Computed values

compound & space group & functional & result \\
\hline
ScFe₂Ba₃O₉ & No. 164 & r2SCAN+U & nearest neighbours (Fe–O) 1.90 Å; nearest neighbours (Sc–O) 2.10 Å; nearest neighbours (Ba–O) 2.80 Å \\
Cu₂Mn₃SnP₆O₂₄ & No. 1 & HSE06 & sizes of the largest moments within atomic spheres (Mn) 3.29 μB; sizes of the largest moments within atomic spheres (Cu) 0.81 μB \\
SnNi₃Se₂S₂ & No. 5 & r2SCAN & quadrupole coupling size (S) 15.3 MHz; highest NQR line (S) 7.70 MHz \\
Zn₃MgCa₂ & No. 194 & r2SCAN & permittivity at 633 nm (ε1) -18; permittivity at 633 nm (ε2) 11 \\
Mg3SeS2 & Immm & r2SCAN & electron effective mass 0.34 electron masses \\
La₃GeSi & No. 59 & r2SCAN & log moment slope with log volume -3.14; hydrostatic bulk modulus 43.3 GPa \\
Sn₃Sr₅ & No. 140 & r2SCAN & permittivity at 633 nm (ε1) 17; permittivity at 633 nm (ε2) 21 \\
Sr5GeBi2 & Pnma & r2SCAN+rVV10 & electron density of states mass 0.16 m_e; effective density of conduction states at 300 K 1.6e+18 per cm³; distance to the next conduction band 0.11 eV; hole mass 0.79 m_e; hole density of states mass 1.6 m_e; effective density of valence states at 300 K 4.9e+19 per cm³ \\
PdGdSbO₆ & No. 149 & r2SCAN & electrons per atom (filled shells, Sb 5s) 0.7; band centre from the valence band top (filled shells, Sb 5s) -7.77 eV; electrons per atom (filled shells, Sb 5p) 1.0; band centre from the valence band top (filled shells, Sb 5p) -4.71 eV; electrons per atom (filled shells, O 2p) 4.9; band centre from the valence band top (filled shells, O 2p) -2.66 eV \\
Ba₂HgB₂O₆ & No. 12 & r2SCAN shifted to the HSE06 gap & refractive index at 589 nm (along a) 1.86; refractive index at 589 nm (perpendicular to the ab plane) 1.88; refractive index at 589 nm (along b) 1.94 \\
Na₃PuO₆H₂ & No. 43 & r2SCAN & electron density of states mass 15 m_e; effective density of conduction states at 300 K 1.5e+21 per cm³; distance to the next conduction band of its spin 0.00 eV; distance to the conduction bottom of the other spin 0.09 eV; hole mass 24 m_e; hole density of states mass 19 m_e \\
Mg3RhIr2Ga3 & P-62m & r2SCAN & reflectance (450 nm) 49 %; reflectance (550 nm) 50 %; reflectance (633 nm) 57 %; reflectance (650 nm) 59 % \\
C₁₄H₂₂CoN₄O₁₀ & No. 2 & r2SCAN+rVV10 & bulk modulus 18 GPa \\
Rh₃YSi₇ & No. 167 & r2SCAN & resistivity times mean free path along worst axis 156 ×10⁻¹⁶ Ω m² \\
CoCrAs₂ & No. 31 & HSE06 & computed band gap 0.0 eV \\
C₁₄H₁₀BrN₃ & No. 9 & r2SCAN+rVV10 shifted to the HSE06 gap & refractive index at 589 nm (at 39° from c) 1.65; refractive index at 589 nm (along b) 2.36; refractive index at 589 nm (at 40° from a) 2.68 \\
Al₆Cu₃Rh & No. 58 & r2SCAN & mean Bader basin volume (Rh) 32.9 Å³; mean Bader basin volume (Cu) 18.4 Å³; mean Bader basin volume (Al) 9.8 Å³ \\
CdCs₂I₃Br & No. 71 & r2SCAN+rVV10 & distance to the next valence band 0.00 eV \\
Ga₅Ge & No. 65 & r2SCAN & volume 18 Å³ per atom \\
Sr2AuAs & Amm2 & r2SCAN+rVV10 & wavelength (dip in reflectance) 420 nm; reflectance (dip in reflectance) 38 % \\
C21H14ClNO & P-1 & r2SCAN+rVV10 & electron mass (at 18° from a) 4.7 m_e; electron mass (at 13° from [101]) 6.6 m_e; electron mass (at 4° from the normal to the ac plane) 9.8 m_e \\
AlPrGe & No. 109 & r2SCAN & plasma frequency 1.24 eV; rms Fermi velocity 5.10 ×10⁵ m/s; resistivity times mean free path 177 ×10⁻¹⁶ Ω m²; lowest plasma frequency 0.97 eV; highest plasma frequency 1.35 eV; resistivity times mean free path along best axis 155 ×10⁻¹⁶ Ω m² \\
C₁₉H₁₅FeNO₃ & No. 2 & r2SCAN+rVV10 & electron effective mass 33.00 electron masses \\
LaAsTe & P4/nmm & r2SCAN+rVV10 & electrons per atom (filled shells, La 5d) 2.1; electrons per atom (filled shells, La 4f) 0.2; band centre from the Fermi level (filled shells, La 4f) -1.35 eV; electrons per atom (filled shells, As 4s) 1.7; band centre from the Fermi level (filled shells, As 4s) -10.04 eV; electrons per atom (filled shells, As 4p) 3.4 \\
Pd₄Sc₃Ge₄ & No. 71 & r2SCAN & resistivity times mean free path along worst axis 31.4 ×10⁻¹⁶ Ω m² \\
BiCu₂O₆As & No. 62 & r2SCAN+U & energy above hull 6 meV/atom; density 6.78 g/cm³; formation energy with spin-orbit coupling -1.188 eV/atom \\
NaUCl6 & C2/m & HSE06 & computed least direct gap 3.69 eV \\
SnPtSr₂O₆ & No. 14 & r2SCAN & field gradient Vzz (Sr) -5.06 ×10²¹ V/m²; field gradient's asymmetry (Sr) 0.59; quadrupole coupling size (Sr) 37.3 MHz; highest NQR line (Sr) 6.03 MHz; field gradient Vzz (Sn) -0.64 ×10²¹ V/m²; field gradient's asymmetry (Sn) 0.92 \\
FeMgCa₃NaSi₄O₁₄ & No. 1 & r2SCAN+U & mean spins with what they induce (Fe) 5 μB \\
CsNaTe & P4/nmm & r2SCAN+rVV10 & quadrupole coupling size (Na) 0.737 MHz; highest NQR line (Na) 0.369 MHz; field gradient Vzz (Te) 1.47 ×10²¹ V/m²; field gradient's asymmetry (Te) 0.00 \\
VNa₃OS₃ & No. 36 & r2SCAN & distance to the next valence band 0.07 eV \\
V4Pt5Zn & P4/mmm & r2SCAN & log moment slope with log volume 4.24; hydrostatic bulk modulus 210 GPa \\